Relaxed structures from a DFT study of the reaction Zr-O-H* + InMe3 → Zr-O-InMe2* + CH4 (next cycle's ligand exchange; following O-H* + ZrCl4 → O-ZrCl3* + HCl and then O-ZrCl3* + H2O → O-ZrCl2(OH)* + HCl and then O-ZrCl2(OH)* + H2O → O-ZrCl(OH)2* + HCl and then O-ZrCl(OH)2* + H2O → O-Zr(OH)3* + HCl; the grafted Zr is bonded to one O and one OH of the surface) on α-cristobalite SiO2(101) with 4.9 single silanols per nm²

They can include metastable forms, forms that only their symmetry keeps from distorting, and reference structures, such as a clean host or a free molecule. Many lattices were held, and may come from another functional. Learned potentials proposed many of the starting structures, and made any amorphous part.

A slab (18 H, 67 O, 32 Si and 1 Zr atoms), relaxed in r2SCAN+rVV10 with the first 40 atoms held:
118
Lattice="12.8567 0 0 -2.0524 12.6918 0 0 0 27.5" pbc="T T F"
H 7.08 2.814 6
H 3.353 5.987 6
H -0.375 9.16 6
H 8.755 12.333 6
H 1.73 0.184 6.474
H 10.859 3.357 6.474
H 7.132 6.53 6.474
H 3.405 9.703 6.474
O 5.86 1.102 7.332
O 2.133 4.275 7.332
O 11.262 7.448 7.332
O 7.535 10.621 7.332
Si 6.589 2.542 7.355
Si 2.862 5.715 7.355
Si -0.866 8.888 7.355
Si 8.264 12.061 7.355
Si 2.254 0.294 7.843
O 9.266 0.518 7.774
Si 11.383 3.467 7.843
O 5.539 3.691 7.774
Si 7.656 6.64 7.843
O 1.812 6.864 7.774
Si 3.929 9.813 7.843
O 10.942 10.037 7.774
O 0 2.816 7.898
O 9.129 5.989 7.898
O 5.402 9.162 7.898
O 1.675 12.335 7.898
Si 5.232 0.017 8.345
O 2.383 1.84 8.29
Si 1.505 3.19 8.345
O 11.512 5.013 8.29
Si 10.634 6.363 8.345
O 7.785 8.186 8.29
Si 6.907 9.536 8.345
O 4.058 11.358 8.29
O 7.806 2.577 8.414
O 4.078 5.75 8.414
O 0.351 8.923 8.414
O 9.48 12.096 8.414
Si 9.109 1.721 8.849
Si 1.649 8.063 8.849
O 10.408 2.677 8.866
Si 5.377 4.893 8.853
O 6.68 5.848 8.865
O 2.952 9.021 8.868
Si 10.78 11.238 8.85
O -0.773 12.193 8.866
O 5.244 0.658 9.829
O 1.546 3.84 9.819
O 10.643 7.01 9.825
O 6.923 10.157 9.836
O 8.945 1.134 10.349
O 5.182 4.314 10.348
O 1.441 7.459 10.332
O 10.575 10.662 10.343
O 0.112 2.164 11.226
Si 4.585 0.422 11.281
Si 0.885 3.588 11.263
O 9.2 5.376 11.276
Si 9.997 6.785 11.286
O 5.468 8.524 11.309
Si 6.292 9.912 11.297
O 1.773 11.687 11.271
O -0.144 4.785 11.597
O 8.996 8.001 11.641
O 5.288 11.143 11.641
O 3.583 1.626 11.653
Si 9.461 1.383 11.865
Si 5.688 4.523 11.874
Si 1.949 7.656 11.855
Si -1.754 10.867 11.861
O -0.293 10.207 12.042
O 10.919 0.753 12.133
O 7.153 3.879 12.084
O 3.415 7.019 12.063
O 9.564 2.948 12.218
O 2.095 9.226 12.209
O -1.6 12.433 12.226
O 5.82 6.087 12.251
O 5.782 0.447 12.385
Si 12.475 1.116 12.365
O 2.038 3.609 12.395
Si 8.683 4.298 12.375
O 11.179 6.782 12.388
Si 4.941 7.435 12.403
O 7.452 9.952 12.419
Si 1.242 10.593 12.352
Si -0.37 5.906 12.749
Si 5.078 12.33 12.704
O 8.398 0.616 12.831
Si 3.363 2.768 12.794
O 4.649 3.75 12.845
O 0.907 6.899 12.834
Si 8.8 9.124 12.802
O 10.059 10.134 12.847
O -0.144 1.786 13.832
O 1.486 11.187 13.828
O 8.809 4.901 13.874
O 5.193 7.998 13.894
H 0.766 1.751 14.167
O 3.023 2.124 14.236
H 9.695 5.114 14.195
O -0.701 5.185 14.169
O 4.765 11.663 14.197
H -0.379 4.284 14.292
O 8.659 8.483 14.278
H 7.886 7.931 14.437
H 4.593 8.595 14.392
H 5.299 10.898 14.46
H 3.721 1.631 14.727
Zr 2.688 11.392 15.361
O 4.985 0.681 15.519
H 5.757 1.251 15.526
O 3.841 9.713 15.546
H 3.603 9.106 16.255
O 1.615 11.044 16.918
H 1.071 11.294 17.662

A slab (3 C, 27 H, 1 In, 67 O, 32 Si and 1 Zr atoms), relaxed in r2SCAN+rVV10 with the first 40 atoms held:
131
Lattice="12.8567 0 0 -2.0524 12.6918 0 0 0 27.5" pbc="T T F"
H 7.08 2.814 6
H 3.353 5.987 6
H -0.375 9.16 6
H 8.755 12.333 6
H 1.73 0.184 6.474
H 10.859 3.357 6.474
H 7.132 6.53 6.474
H 3.405 9.703 6.474
O 5.86 1.102 7.332
O 2.133 4.275 7.332
O 11.262 7.448 7.332
O 7.535 10.621 7.332
Si 6.589 2.542 7.355
Si 2.862 5.715 7.355
Si -0.866 8.888 7.355
Si 8.264 12.061 7.355
Si 2.254 0.294 7.843
O 9.266 0.518 7.774
Si 11.383 3.467 7.843
O 5.539 3.691 7.774
Si 7.656 6.64 7.843
O 1.812 6.864 7.774
Si 3.929 9.813 7.843
O 10.942 10.037 7.774
O 0 2.816 7.898
O 9.129 5.989 7.898
O 5.402 9.162 7.898
O 1.675 12.335 7.898
Si 5.232 0.017 8.345
O 2.383 1.84 8.29
Si 1.505 3.19 8.345
O 11.512 5.013 8.29
Si 10.634 6.363 8.345
O 7.785 8.186 8.29
Si 6.907 9.536 8.345
O 4.058 11.358 8.29
O 7.806 2.577 8.414
O 4.078 5.75 8.414
O 0.351 8.923 8.414
O 9.48 12.096 8.414
Si 9.11 1.722 8.849
Si 1.648 8.066 8.839
O 10.409 2.678 8.865
Si 5.379 4.893 8.854
O 6.678 5.854 8.865
O 2.955 9.018 8.868
Si 10.782 11.236 8.85
O -0.774 12.194 8.866
O 5.251 0.675 9.82
O 1.52 3.837 9.824
O 10.669 7.027 9.814
O 6.889 10.094 9.867
O 1.417 7.461 10.312
O 10.592 10.634 10.334
O 8.949 1.145 10.352
O 5.212 4.313 10.353
O 9.187 5.373 11.185
Si 4.602 0.432 11.274
O 0.124 2.176 11.283
Si 0.889 3.602 11.29
Si 9.999 6.774 11.254
O 1.818 11.684 11.258
Si 6.33 9.933 11.371
O -0.124 4.807 11.648
O 8.995 7.986 11.614
O 5.475 8.574 11.558
O 3.572 1.608 11.652
O 5.355 11.192 11.687
Si 1.963 7.666 11.814
Si -1.712 10.844 11.845
Si 9.493 1.401 11.859
Si 5.713 4.498 11.883
O 3.411 6.971 11.968
O -0.241 10.198 12.017
O 10.934 0.733 12.11
O 7.193 3.891 12.101
O 9.623 2.972 12.194
O 2.166 9.229 12.169
O -1.576 12.414 12.184
Si 8.733 4.314 12.328
O 5.815 6.06 12.293
Si 1.293 10.585 12.334
O 5.803 0.486 12.37
Si 12.49 1.086 12.384
O 2.073 3.626 12.39
O 11.145 6.742 12.389
O 7.536 9.99 12.442
Si 4.894 7.369 12.47
Si 5.106 12.396 12.723
O 8.417 0.691 12.847
Si 3.371 2.752 12.795
O 4.679 3.705 12.833
Si -0.354 5.956 12.774
O 0.901 6.976 12.81
Si 8.85 9.095 12.794
O 10.123 10.091 12.84
O 8.951 5.003 13.789
O 1.541 11.163 13.815
O -0.177 1.66 13.884
O 4.913 7.716 14.067
H 0.729 1.769 14.206
O 3.027 2.124 14.24
H 9.834 4.938 14.176
O -0.629 5.335 14.244
O 8.66 8.394 14.237
O 4.784 11.767 14.225
H 8.631 7.431 14.27
H 2.357 5.255 14.383
H 4.544 8.561 14.448
H 5.298 11.003 14.528
H 3.708 1.617 14.74
H 0.151 5.183 14.797
H 6.807 4.958 14.995
H 5.601 3.694 15.281
C 2.405 5.65 15.399
Zr 2.732 11.384 15.358
H 1.782 6.544 15.478
O 3.981 9.759 15.472
O 4.927 0.677 15.57
H 5.658 1.289 15.689
C 6.031 4.615 15.68
In 4.474 6.104 15.941
H 2.044 4.885 16.096
H 3.919 9.184 16.249
H 6.505 4.411 16.644
O 1.707 10.916 16.908
H 5.563 8.293 17.318
C 4.767 7.576 17.542
H 1.201 11.004 17.714
H 3.858 8.116 17.833
H 5.086 7.019 18.429

A slab (3 C, 27 H, 1 In, 67 O, 32 Si and 1 Zr atoms), relaxed in r2SCAN+rVV10 with the first 40 atoms held:
131
Lattice="12.8567 0 0 -2.0524 12.6918 0 0 0 27.5" pbc="T T F"
H 7.08 2.814 6
H 3.353 5.987 6
H -0.375 9.16 6
H 8.755 12.333 6
H 1.73 0.184 6.474
H 10.859 3.357 6.474
H 7.132 6.53 6.474
H 3.405 9.703 6.474
O 5.86 1.102 7.332
O 2.133 4.275 7.332
O 11.262 7.448 7.332
O 7.535 10.621 7.332
Si 6.589 2.542 7.355
Si 2.862 5.715 7.355
Si -0.866 8.888 7.355
Si 8.264 12.061 7.355
Si 2.254 0.294 7.843
O 9.266 0.518 7.774
Si 11.383 3.467 7.843
O 5.539 3.691 7.774
Si 7.656 6.64 7.843
O 1.812 6.864 7.774
Si 3.929 9.813 7.843
O 10.942 10.037 7.774
O 0 2.816 7.898
O 9.129 5.989 7.898
O 5.402 9.162 7.898
O 1.675 12.335 7.898
Si 5.232 0.017 8.345
O 2.383 1.84 8.29
Si 1.505 3.19 8.345
O 11.512 5.013 8.29
Si 10.634 6.363 8.345
O 7.785 8.186 8.29
Si 6.907 9.536 8.345
O 4.058 11.358 8.29
O 7.806 2.577 8.414
O 4.078 5.75 8.414
O 0.351 8.923 8.414
O 9.48 12.096 8.414
Si 9.11 1.721 8.848
Si 1.65 8.064 8.848
Si 10.779 11.237 8.85
O 10.409 2.678 8.867
Si 5.377 4.892 8.854
O 6.681 5.846 8.866
O 2.951 9.023 8.867
O -0.773 12.192 8.867
O 5.247 0.654 9.832
O 1.543 3.836 9.822
O 10.638 7.005 9.828
O 6.928 10.171 9.829
O 8.951 1.13 10.347
O 5.181 4.302 10.345
O 1.442 7.465 10.331
O 10.57 10.655 10.34
O 0.125 2.158 11.24
Si 4.59 0.41 11.283
Si 0.893 3.584 11.273
O 9.216 5.37 11.3
Si 10.007 6.782 11.296
O 5.517 8.497 11.285
Si 6.302 9.904 11.288
O 1.78 11.675 11.269
O -0.134 4.779 11.62
O 5.281 11.122 11.642
O 3.587 1.609 11.665
O 9.003 7.994 11.658
Si 1.984 7.65 11.844
Si 9.475 1.372 11.861
Si 5.697 4.507 11.868
Si -1.745 10.851 11.853
O 3.449 7.007 12.019
O -0.285 10.183 12.016
O 10.931 0.739 12.129
O 7.162 3.853 12.064
O 9.575 2.935 12.222
O 2.119 9.221 12.214
O -1.584 12.418 12.217
O 5.832 6.062 12.258
Si 1.245 10.575 12.34
O 5.784 0.426 12.393
Si 12.489 1.099 12.369
O 2.053 3.605 12.4
Si 8.686 4.281 12.379
O 11.199 6.791 12.388
Si 4.975 7.436 12.407
O 7.469 9.975 12.403
Si 5.088 12.316 12.697
O 8.41 0.6 12.822
Si 3.372 2.757 12.8
O 4.665 3.731 12.848
Si -0.348 5.92 12.755
O 0.94 6.898 12.827
Si 8.801 9.132 12.802
O 10.078 10.119 12.853
O -0.132 1.746 13.845
O 1.453 11.177 13.822
O 8.784 4.864 13.889
O 5.148 8.068 13.86
H 0.78 1.723 14.172
O 3.033 2.12 14.247
H 9.661 5.106 14.215
O -0.682 5.234 14.192
O 4.801 11.656 14.205
O 8.612 8.509 14.284
H -0.281 4.378 14.38
H 7.765 8.076 14.441
H 2.938 5.618 14.532
H 4.097 9.323 14.534
H 5.432 10.969 14.463
H 3.723 1.604 14.724
Zr 2.663 11.336 15.347
H 5.779 1.168 15.375
O 3.662 9.553 15.391
O 4.993 0.627 15.49
C 2.842 6.08 15.517
H 1.908 6.644 15.548
In 4.486 7.414 15.822
H 2.821 5.301 16.28
H 7.04 7.181 16.712
H 6.54 8.881 16.78
O 1.624 11.055 16.942
C 6.227 7.856 16.988
H 1.11 11.437 17.652
H 2.27 8.673 17.819
H 6.042 7.75 18.057
H 2.641 7.043 18.454
C 2.674 8.112 18.662
H 3.703 8.421 18.851
H 2.073 8.322 19.547

A slab (3 C, 27 H, 1 In, 67 O, 32 Si and 1 Zr atoms), relaxed in r2SCAN+rVV10 with the first 40 atoms held:
131
Lattice="12.8567 0 0 -2.0524 12.6918 0 0 0 27.5" pbc="T T F"
H 7.08 2.814 6
H 3.353 5.987 6
H -0.375 9.16 6
H 8.755 12.333 6
H 1.73 0.184 6.474
H 10.859 3.357 6.474
H 7.132 6.53 6.474
H 3.405 9.703 6.474
O 5.86 1.102 7.332
O 2.133 4.275 7.332
O 11.262 7.448 7.332
O 7.535 10.621 7.332
Si 6.589 2.542 7.355
Si 2.862 5.715 7.355
Si -0.866 8.888 7.355
Si 8.264 12.061 7.355
Si 2.254 0.294 7.843
O 9.266 0.518 7.774
Si 11.383 3.467 7.843
O 5.539 3.691 7.774
Si 7.656 6.64 7.843
O 1.812 6.864 7.774
Si 3.929 9.813 7.843
O 10.942 10.037 7.774
O 0 2.816 7.898
O 9.129 5.989 7.898
O 5.402 9.162 7.898
O 1.675 12.335 7.898
Si 5.232 0.017 8.345
O 2.383 1.84 8.29
Si 1.505 3.19 8.345
O 11.512 5.013 8.29
Si 10.634 6.363 8.345
O 7.785 8.186 8.29
Si 6.907 9.536 8.345
O 4.058 11.358 8.29
O 7.806 2.577 8.414
O 4.078 5.75 8.414
O 0.351 8.923 8.414
O 9.48 12.096 8.414
Si 9.109 1.721 8.852
O 10.408 2.678 8.865
Si 5.378 4.892 8.853
O 6.679 5.851 8.865
Si 1.65 8.063 8.85
O 2.952 9.02 8.867
Si 10.78 11.237 8.856
O -0.774 12.193 8.866
O 5.225 0.665 9.824
O 1.526 3.845 9.815
O 10.679 7.014 9.816
O 6.889 10.179 9.832
O 5.199 4.308 10.349
O 1.454 7.451 10.332
O 8.946 1.149 10.357
O 10.577 10.658 10.35
O 0.114 2.161 11.245
O 9.183 5.368 11.205
Si 9.988 6.774 11.246
Si 4.557 0.448 11.276
Si 0.866 3.597 11.262
O 5.444 8.552 11.297
Si 6.257 9.954 11.297
O 1.735 11.717 11.278
O 3.558 1.662 11.632
O -0.178 4.789 11.587
O 8.976 7.99 11.555
O 5.266 11.172 11.692
Si 9.446 1.398 11.881
Si 5.679 4.53 11.881
Si 1.927 7.675 11.864
Si 11.08 10.851 11.882
O 7.154 3.922 12.135
O 3.396 7.051 12.12
O -0.308 10.221 12.088
O 10.904 0.777 12.16
O 9.557 2.968 12.232
O 5.805 6.105 12.226
O 2.071 9.245 12.194
O -1.649 12.416 12.256
O 5.756 0.489 12.369
Si 12.465 1.121 12.391
O 2.028 3.662 12.38
Si 8.697 4.328 12.355
O 11.132 6.777 12.39
Si 4.932 7.452 12.376
O 7.443 9.957 12.395
Si 1.234 10.62 12.372
Si -0.401 5.911 12.737
Si 8.759 9.078 12.737
O 8.375 0.648 12.841
Si 3.334 2.793 12.787
O 4.635 3.764 12.845
O 0.871 6.909 12.822
O 10.032 10.07 12.841
Si 5.037 12.373 12.75
O -0.132 1.795 13.85
O 8.931 5.022 13.814
O 1.523 11.2 13.838
O 5.111 8.07 13.882
O 8.408 8.306 14.128
H 0.784 1.764 14.174
O 2.96 2.148 14.214
H 9.838 4.972 14.152
O -0.758 5.195 14.156
H 8.742 7.405 14.233
H 6.022 8.127 14.209
O 4.697 11.794 14.256
H -0.328 4.355 14.355
H 3.649 1.649 14.732
H 5.424 11.346 14.743
H 7.054 10.472 14.846
H 3.97 9.136 14.96
H 5.643 1.295 15.382
O 4.839 0.781 15.489
Zr 2.584 11.462 15.469
O 3.637 9.717 15.668
C 6.973 10.831 15.878
H 7.042 11.924 15.877
H 7.88 10.456 16.362
O 1.24 11.272 16.821
In 5.342 10.025 17.16
H 6.441 7.531 17.446
H 3.894 12.503 17.517
H 0.759 11.559 17.595
H 4.705 7.454 17.809
C 5.617 8.036 17.956
C 4.22 11.652 18.131
H 3.357 11.285 18.69
H 4.915 12.099 18.85
H 5.84 8.061 19.025

A slab (3 C, 27 H, 1 In, 67 O, 32 Si and 1 Zr atoms), relaxed in r2SCAN+rVV10 with the first 40 atoms held:
131
Lattice="12.8567 0 0 -2.0524 12.6918 0 0 0 27.5" pbc="T T F"
H 7.08 2.814 6
H 3.353 5.987 6
H -0.375 9.16 6
H 8.755 12.333 6
H 1.73 0.184 6.474
H 10.859 3.357 6.474
H 7.132 6.53 6.474
H 3.405 9.703 6.474
O 5.86 1.102 7.332
O 2.133 4.275 7.332
O 11.262 7.448 7.332
O 7.535 10.621 7.332
Si 6.589 2.542 7.355
Si 2.862 5.715 7.355
Si -0.866 8.888 7.355
Si 8.264 12.061 7.355
Si 2.254 0.294 7.843
O 9.266 0.518 7.774
Si 11.383 3.467 7.843
O 5.539 3.691 7.774
Si 7.656 6.64 7.843
O 1.812 6.864 7.774
Si 3.929 9.813 7.843
O 10.942 10.037 7.774
O 0 2.816 7.898
O 9.129 5.989 7.898
O 5.402 9.162 7.898
O 1.675 12.335 7.898
Si 5.232 0.017 8.345
O 2.383 1.84 8.29
Si 1.505 3.19 8.345
O 11.512 5.013 8.29
Si 10.634 6.363 8.345
O 7.785 8.186 8.29
Si 6.907 9.536 8.345
O 4.058 11.358 8.29
O 7.806 2.577 8.414
O 4.078 5.75 8.414
O 0.351 8.923 8.414
O 9.48 12.096 8.414
Si 9.103 1.72 8.846
Si 1.648 8.063 8.85
O 10.409 2.67 8.868
Si 5.379 4.894 8.853
O 6.681 5.85 8.864
O 2.953 9.019 8.868
Si 10.779 11.239 8.851
O -0.772 12.191 8.866
O 5.256 0.651 9.834
O 1.559 3.813 9.831
O 10.644 7.003 9.829
O 6.954 10.156 9.834
O 8.871 1.13 10.333
O 1.432 7.467 10.335
O 10.571 10.671 10.347
O 5.203 4.326 10.353
O 0.098 2.147 11.231
O 1.79 11.642 11.227
Si 4.597 0.383 11.28
Si 0.909 3.549 11.282
O 9.27 5.312 11.279
Si 10.032 6.741 11.299
O 5.527 8.459 11.252
Si 6.324 9.862 11.284
O -0.117 4.75 11.61
O 5.289 11.067 11.628
O 3.6 1.576 11.681
O 9.008 7.931 11.685
Si 9.437 1.319 11.836
Si 5.712 4.514 11.881
Si 1.955 7.634 11.856
Si 11.095 10.867 11.866
O 10.894 0.653 11.974
O 3.434 7.015 12.025
O -0.297 10.211 12.033
O 7.183 3.879 12.085
O 9.564 2.871 12.243
O 2.081 9.2 12.247
Si 12.414 1.092 12.334
O 5.829 6.071 12.3
Si 1.241 10.579 12.328
O -1.623 12.425 12.27
O 5.785 0.364 12.399
O 2.059 3.544 12.417
Si 8.724 4.25 12.381
O 11.224 6.758 12.39
Si 4.955 7.427 12.376
O 7.467 9.897 12.423
Si 5.085 12.246 12.695
O 8.404 0.532 12.824
Si 3.397 2.727 12.822
O 4.676 3.723 12.83
Si -0.339 5.865 12.766
O 0.954 6.836 12.839
Si 8.819 9.081 12.817
O 10.066 10.105 12.846
O 12.527 1.827 13.778
O 5.168 8.098 13.833
O 1.496 11.235 13.784
O 8.875 4.865 13.875
H 9.774 5.025 14.193
O -0.684 5.126 14.174
O 4.777 11.53 14.176
O 3.162 2.105 14.287
H -0.374 4.215 14.268
O 8.706 8.483 14.315
H 4.48 8.534 14.375
H -0.861 8.704 14.364
H 5.282 10.725 14.372
H -0.059 1.259 14.52
H 8.025 7.822 14.476
H 3.905 1.689 14.763
H -0.822 12.514 14.974
H 0.75 8.62 15.088
H 10.35 11.948 15.161
C -0.322 8.635 15.312
Zr 2.704 11.397 15.298
O 5.168 0.623 15.61
O 3.68 9.642 15.577
H 5.96 1.155 15.718
C -1.574 12.166 15.69
H -0.572 7.681 15.783
H 3.361 9.034 16.252
H 0.304 0.237 16.454
In -0.82 10.313 16.594
O 1.452 11.164 16.841
H 1.41 11.668 17.66
C -1.043 10.114 18.752
H 10.814 9.753 19.01
H -0.317 9.406 19.158
H -0.908 11.079 19.25

A slab (3 C, 27 H, 1 In, 67 O, 32 Si and 1 Zr atoms), relaxed in r2SCAN+rVV10 with the first 40 atoms held:
131
Lattice="12.8567 0 0 -2.0524 12.6918 0 0 0 27.5" pbc="T T F"
H 7.08 2.814 6
H 3.353 5.987 6
H -0.375 9.16 6
H 8.755 12.333 6
H 1.73 0.184 6.474
H 10.859 3.357 6.474
H 7.132 6.53 6.474
H 3.405 9.703 6.474
O 5.86 1.102 7.332
O 2.133 4.275 7.332
O 11.262 7.448 7.332
O 7.535 10.621 7.332
Si 6.589 2.542 7.355
Si 2.862 5.715 7.355
Si -0.866 8.888 7.355
Si 8.264 12.061 7.355
Si 2.254 0.294 7.843
O 9.266 0.518 7.774
Si 11.383 3.467 7.843
O 5.539 3.691 7.774
Si 7.656 6.64 7.843
O 1.812 6.864 7.774
Si 3.929 9.813 7.843
O 10.942 10.037 7.774
O 0 2.816 7.898
O 9.129 5.989 7.898
O 5.402 9.162 7.898
O 1.675 12.335 7.898
Si 5.232 0.017 8.345
O 2.383 1.84 8.29
Si 1.505 3.19 8.345
O 11.512 5.013 8.29
Si 10.634 6.363 8.345
O 7.785 8.186 8.29
Si 6.907 9.536 8.345
O 4.058 11.358 8.29
O 7.806 2.577 8.414
O 4.078 5.75 8.414
O 0.351 8.923 8.414
O 9.48 12.096 8.414
Si 1.646 8.063 8.847
Si 9.109 1.721 8.852
O 10.409 2.677 8.865
Si 5.378 4.893 8.854
O 6.679 5.851 8.865
O 2.954 9.016 8.868
Si 10.78 11.237 8.85
O -0.774 12.193 8.865
O 5.241 0.657 9.829
O 1.533 3.835 9.823
O 10.663 7.022 9.814
O 6.925 10.146 9.845
O 1.409 7.458 10.322
O 10.573 10.646 10.335
O 8.945 1.149 10.358
O 5.199 4.321 10.356
O 0.13 2.144 11.247
O 9.223 5.342 11.21
Si 4.584 0.407 11.281
Si 0.889 3.575 11.276
Si 10.004 6.763 11.257
O 5.465 8.529 11.318
Si 6.309 9.911 11.315
O 1.782 11.666 11.258
O -0.15 4.762 11.623
O 8.978 7.956 11.611
O 3.577 1.605 11.658
O 5.311 11.14 11.669
Si 1.936 7.642 11.838
Si 9.466 1.38 11.877
Si 5.694 4.509 11.888
Si -1.753 10.837 11.854
O 3.405 6.987 11.985
O -0.287 10.184 12.025
O 10.923 0.746 12.13
O 7.175 3.907 12.108
O 2.101 9.205 12.208
O -1.605 12.401 12.223
O 9.572 2.944 12.251
O 5.799 6.074 12.296
Si 1.246 10.576 12.344
O 5.782 0.437 12.381
Si 12.484 1.09 12.378
O 2.056 3.611 12.392
Si 8.716 4.31 12.357
O 11.17 6.772 12.373
Si 4.913 7.419 12.356
O 7.468 9.918 12.438
Si 5.077 12.331 12.726
O 8.4 0.617 12.84
Si 3.364 2.747 12.802
O 4.665 3.716 12.846
Si -0.38 5.902 12.753
O 0.912 6.876 12.826
Si 8.808 9.062 12.79
O 10.058 10.088 12.828
O 8.912 5.009 13.816
O 5.024 8.09 13.843
O 1.484 11.182 13.812
O -0.14 1.731 13.853
H 0.765 1.694 14.199
O 3.015 2.114 14.242
H 9.815 5.002 14.17
O -0.77 5.229 14.181
O 8.638 8.358 14.233
O 4.752 11.685 14.222
H 8.63 7.394 14.268
H -0.255 4.479 14.495
H 5.368 11.013 14.544
H 5.242 7.504 14.587
H 3.705 1.627 14.756
H 4.1 9.228 14.904
Zr 2.609 11.401 15.403
H 1.562 6.866 15.489
O 4.925 0.692 15.551
H 5.695 1.261 15.616
O 3.693 9.7 15.658
H 4.923 6.061 15.796
H 6.005 7.392 16.342
H 0.76 8.167 16.373
C 1.452 7.326 16.475
C 5.142 6.767 16.608
O 1.449 11.105 16.901
H 0.988 6.592 17.139
In 3.395 7.969 17.225
H 5.476 6.155 17.451
H 1.107 10.45 17.512
C 3.658 9.173 19.019
H 4.636 9.661 19.002
H 2.893 9.948 19.119
H 3.615 8.546 19.913

A slab (3 C, 27 H, 1 In, 67 O, 32 Si and 1 Zr atoms), relaxed in r2SCAN+rVV10 with the first 40 atoms held:
131
Lattice="12.8567 0 0 -2.0524 12.6918 0 0 0 27.5" pbc="T T F"
H 7.08 2.814 6
H 3.353 5.987 6
H -0.375 9.16 6
H 8.755 12.333 6
H 1.73 0.184 6.474
H 10.859 3.357 6.474
H 7.132 6.53 6.474
H 3.405 9.703 6.474
O 5.86 1.102 7.332
O 2.133 4.275 7.332
O 11.262 7.448 7.332
O 7.535 10.621 7.332
Si 6.589 2.542 7.355
Si 2.862 5.715 7.355
Si -0.866 8.888 7.355
Si 8.264 12.061 7.355
Si 2.254 0.294 7.843
O 9.266 0.518 7.774
Si 11.383 3.467 7.843
O 5.539 3.691 7.774
Si 7.656 6.64 7.843
O 1.812 6.864 7.774
Si 3.929 9.813 7.843
O 10.942 10.037 7.774
O 0 2.816 7.898
O 9.129 5.989 7.898
O 5.402 9.162 7.898
O 1.675 12.335 7.898
Si 5.232 0.017 8.345
O 2.383 1.84 8.29
Si 1.505 3.19 8.345
O 11.512 5.013 8.29
Si 10.634 6.363 8.345
O 7.785 8.186 8.29
Si 6.907 9.536 8.345
O 4.058 11.358 8.29
O 7.806 2.577 8.414
O 4.078 5.75 8.414
O 0.351 8.923 8.414
O 9.48 12.096 8.414
Si 9.103 1.72 8.845
Si 1.649 8.063 8.85
O 10.409 2.67 8.868
Si 5.379 4.894 8.852
O 6.681 5.851 8.865
O 2.953 9.02 8.869
Si 10.779 11.239 8.851
O -0.772 12.191 8.867
O 5.256 0.657 9.831
O 1.56 3.816 9.83
O 10.643 7.004 9.829
O 6.948 10.157 9.835
O 8.873 1.128 10.331
O 5.202 4.319 10.35
O 1.438 7.464 10.334
O 10.571 10.674 10.349
O 0.094 2.161 11.232
O 1.787 11.659 11.228
Si 4.596 0.398 11.278
Si 0.907 3.562 11.281
O 9.254 5.328 11.284
Si 10.026 6.753 11.298
O 5.511 8.478 11.267
Si 6.317 9.876 11.286
O -0.111 4.77 11.604
O 5.289 11.087 11.629
O 3.599 1.592 11.675
O 9.008 7.951 11.676
Si 9.439 1.329 11.833
Si 5.711 4.515 11.876
Si 1.956 7.642 11.856
Si 11.094 10.875 11.869
O 10.894 0.661 11.979
O 3.432 7.02 12.04
O -0.296 10.221 12.034
O 7.179 3.876 12.087
O 9.569 2.883 12.227
O 2.084 9.212 12.23
Si 12.414 1.103 12.335
O 5.834 6.076 12.278
Si 1.243 10.589 12.322
O -1.623 12.435 12.267
O 5.783 0.382 12.398
O 2.057 3.557 12.417
Si 8.72 4.255 12.38
O 11.216 6.766 12.391
Si 4.957 7.427 12.382
O 7.463 9.913 12.422
Si 5.084 12.266 12.696
O 8.403 0.552 12.825
Si 3.394 2.739 12.821
O 4.672 3.736 12.832
Si -0.342 5.88 12.765
O 0.945 6.86 12.843
Si 8.816 9.095 12.814
O 10.065 10.116 12.851
O 12.53 1.839 13.778
O 1.5 11.23 13.784
O 8.87 4.855 13.879
O 5.187 8.059 13.853
H 9.768 5.021 14.197
O -0.683 5.133 14.169
O 4.774 11.559 14.18
O 3.154 2.112 14.283
H -0.367 4.225 14.263
O 8.687 8.486 14.307
H 4.519 8.547 14.376
H -0.129 8.872 14.408
H 5.296 10.771 14.396
H -0.046 1.274 14.519
H 7.96 7.875 14.468
H 3.89 1.687 14.762
H -0.813 12.515 14.975
H 11.373 8.09 15.215
H 10.344 12.001 15.183
Zr 2.701 11.389 15.305
C -0.526 8.591 15.386
O 5.142 0.616 15.629
O 3.717 9.654 15.571
H 5.932 1.154 15.727
C -1.568 12.197 15.7
H 0.155 7.875 15.852
H 3.407 9.029 16.234
H 0.34 0.282 16.457
In -0.869 10.334 16.628
O 1.447 11.103 16.835
H 1.419 11.533 17.695
C -1.045 10.209 18.798
H 10.842 9.795 19.086
H -0.272 9.559 19.216
H -0.96 11.198 19.259
